Formula, Case, Theory, Remark, "ε(-1/-2) − E_VBM, 4H-SiC [eV]"
a Si vacancy near the interface of SiO2 on 4H-SiC(1-100), "3.8 Å into the 4H-SiC from interface 2, at a site bonded to 4 C", r²SCAN, one site in one model; a metastable level in HSE06; the same calculation in HSE06 missed its lab check, 2.01